First-principles data

When an interfacial Si vacancy (V_Si) at SiO<sub>2</sub>/Si(001), model 3 (3.3 Å on the Si side of interface 2, site bonded to 4 Si atoms) is calculated with TASK (remark: one site in one model; the defect moves or rebonds away from this site; a nearby site is lower; a lower state of another sort isn't counted; the same calculation in HSE06 missed its lab check), the transition level above valence band of Si (+1/-2) is 0.78 eV.
When a Si dangling bond (backed by three Si) near the interface of HfO2/SiO2 on Si(001) (model 2) (0.6 Å into the Si from interface 4, the lower (001) face of Si against SiO2) is calculated with r²SCAN (remark: one site in one model; one charge is only metastable; the same calculation in HSE06 failed its lab check), the transition level above valence band of Si (+1/0) is -0.26 eV.
We ran r²SCAN on a near-interface N dangling bond back-bonded to two Si for Si<sub>3</sub>N<sub>4</sub> on Si(001) (distance from interface 2 into the amorphous Si<sub>3</sub>N<sub>4</sub>: 0.6 Å) (remark: one site in one model; one charge is only metastable; the glass itself may hold the carrier; the same calculation in HSE06 missed its lab check) and found that its transition level above valence band of Si (+1/-1) is -0.64 eV.
When a Si dangling bond (backed by three Si, a model of the Pb1 centre) with added SH near the interface of Si(001) surface covered with Si<sub>4</sub>O<sub>5</sub>N<sub>2</sub> (d<sub>int</sub> = 1.1 Å (in Si, from interface #2)) is calculated with r²SCAN (remark: one site in one model; one charge is only metastable; a lower structure may be missing; the same calculation in HSE06 missed its lab check), the transition level above valence band of Si (+1/0) is -0.32 eV.
When a Si dangling bond (backed by two Si and one O) with Sb in place of the Si near the interface of HfO2 on Si(001) (0.5 Å into the Si from interface 1, the upper (001) face of Si against HfO2) is calculated with HSE (remark: one site in one model; one charge is only metastable; this method missed its lab check), the transition level above valence band of Si (0/-1) is 1.21 eV and the transition level above valence band of Si (0/-2) is 1.17 eV.
We ran r²SCAN on interstitial hydrogen near the interface between Al<sub>2</sub>O<sub>3</sub> and Si(001) (6.4 Å into the amorphous Al2O3 from interface 2, the lower (001) face of Si against Al2O3, bonded to 1 O at charge +1, bonded to 2 Al at charge -1) (remark: one site in one model; the same calculation in HSE06 missed its lab check) and found that its transition level above valence band of Si (+1/-1) is 0.64 eV.